{"compound": "Sr2Cu3Sn", "space_group": "R-3m", "method": "r²SCAN+D3(BJ)-ATM+SOC", "energy of formation [eV per atom]": -0.1}
{"compound": "Zr2TiSSe5", "space_group": "Cm", "system": "under 2 GPa", "method": "vdW-DF-cx", "density of states within about 0.2 eV of the Fermi level [states/eV per atom]": 0.160}
{"compound": "ScTiPt4Al2", "space_group": "P4/mmm", "system": "cell parameters taken from ScTiNi4Al2", "method": "HSE06", "density of states within about 0.2 eV of the Fermi level [states/eV per atom]": 0.396}
{"compound": "IrB", "space_group": "P63/mmc", "method": "AM05", "density of states within about 0.2 eV of the Fermi level [states/eV per atom]": 0.148}
{"compound": "Al5P2AsSb2", "space_group": "R3m", "method": "MACE-MPA-0 (machine-learned potential)", "energy of formation [eV per atom]": -0.3}
{"compound": "Ba3SrO4", "space_group": "Pm-3m", "system": "+3% shear strain between [110] and [001]", "method": "ωB97X", "calculated smallest direct gap [eV]": 8.370}
{"compound": "Mg4PdAl", "space_group": "I422", "method": "SCAN", "volume [Å³ per atom]": 19}
{"compound": "LiHfIrSn", "space_group": "F-43m", "method": "PBEsol", "mean electron mass [electron masses]": 6.33}
{"compound": "CdHg2SeTe2", "space_group": "P3m1", "method": "PBE0", "volume [Å³ per atom]": 33}
{"compound": "ScPtZn", "space_group": "Cmcm", "method": "r²SCAN", "resistivity at 300 K [μΩ cm]": 14}
{"compound": "InGa2Te2Se", "space_group": "Cm", "system": "-1.5% biaxial strain in the (001) plane", "method": "HSE06+D3(BJ)", "calculated band gap [eV]": 1.7}
{"compound": "CaTc2O8", "space_group": "P-3m1", "method": "rVV10", "volume [Å³ per atom]": 16}
{"compound": "BaZrAg", "space_group": "P4/nmm", "method": "BLYP", "remark": "doubtful: it relaxed to a cell whose proportions differ from the given one's by over 8%", "calculated band gap [eV]": 0.0}
{"compound": "LiGeP", "space_group": "R3m", "method": "PET-OMAD-S (machine-learned potential)", "shear modulus (Hill average) [GPa]": 29.83, "Young's modulus (Hill average) [GPa]": 73.16, "elastic constant C11 [GPa]": 117.7, "elastic constant C12 [GPa]": 26.98, "elastic constant C13 [GPa]": 22.88, "elastic constant C33 [GPa]": 51.55}
{"compound": "Zn2GeSiAs4", "space_group": "I-4", "method": "PBEsol", "lowest optical phonon at the zone centre (negative if imaginary) [cm⁻¹]": 69.25}
{"compound": "Na2AlInH8", "space_group": "Amm2", "method": "PBEsol", "energy of formation [eV per atom]": 0.0}
{"compound": "TaNiGe", "space_group": "P63mc", "method": "r²SCAN", "calculated band gap [eV]": 0.0}
{"compound": "VCo3Si4", "space_group": "R3", "method": "r²SCAN", "density of states within about 0.2 eV of the Fermi level [states/eV per atom]": 0.880}
{"compound": "AgCu", "space_group": "P4/mmm", "method": "TPSS", "calculated band gap [eV]": 0.0}
{"compound": "Y2RuSi", "space_group": "P4/mmm", "system": "on the lattice of Y2RuAl", "method": "HSE06", "density of states within about 0.2 eV of the Fermi level [states/eV per atom]": 0.368, "mean Fermi velocity [10⁵ m/s]": 6.609}
{"compound": "Sc3ZnAl3Ge2", "space_group": "P-62m", "method": "r²SCAN", "lattice constant a [Å]": 6.808, "lattice constant c [Å]": 3.937, "density [g/cm³]": 4.481, "mean distance to the nearest neighbour [Å]": 2.636}
{"compound": "TiNbGaAl", "space_group": "Pmmm", "system": "+2% biaxial strain parallel to (100)", "method": "HSE06", "volume [Å³ per atom]": 16}
{"compound": "Mg2PbGeP2As2", "space_group": "C2", "method": "RS-DDH", "calculated band gap [eV]": 1.1}
{"compound": "Li4OBr2", "space_group": "I4/mmm", "method": "r²SCAN+D3(BJ)-ATM", "remark": "without LO-TO splitting", "top optical phonon [cm⁻¹]": 528}
{"compound": "Nb3Rh", "space_group": "Fm-3m", "method": "PBEsol", "lowest optical phonon at the zone centre (negative if imaginary) [cm⁻¹]": 170.4, "electron-phonon coupling constant λ": 0.369, "electrons' mean free path at 300 K [nm]": 7.627}
{"compound": "BeZn4Te5", "space_group": "R3m", "method": "TASK", "calculated band gap [eV]": 2.8}
{"compound": "Ba2Fe2Rh2As3P", "space_group": "C2", "method": "PBEsol", "density of states within about 0.2 eV of the Fermi level [states/eV per atom]": 0.536, "shear modulus (Hill average) [GPa]": 48.96, "Young's modulus (Hill average) [GPa]": 124.0, "Poisson's ratio (Hill average)": 0.267, "longitudinal speed of sound in a polycrystal [km/s]": 4.615, "transverse speed of sound in a polycrystal [km/s]": 2.603}
{"compound": "Ta2Sn", "space_group": "P63/mmc", "system": "cell parameters taken from Ta2Al", "method": "r²SCAN", "density of states within about 0.2 eV of the Fermi level [states/eV per atom]": 0.697}
{"compound": "Ba2ICl3", "space_group": "Cm", "method": "r²SCAN+rVV10", "calculated band gap [eV]": 4.5}
{"compound": "InB4PSb3As", "space_group": "P1", "method": "PET-OMAD-S (machine-learned potential)", "bulk modulus [GPa]": 98}
{"compound": "HfRh4Zn2Ga", "space_group": "P4/mmm", "method": "PBEsol", "bulk modulus [GPa]": 208}
{"compound": "AgGaCl3Br", "space_group": "P1", "system": "uniaxial strain ε = -1% along [100]", "method": "r²SCAN", "calculated smallest direct gap [eV]": 3.666}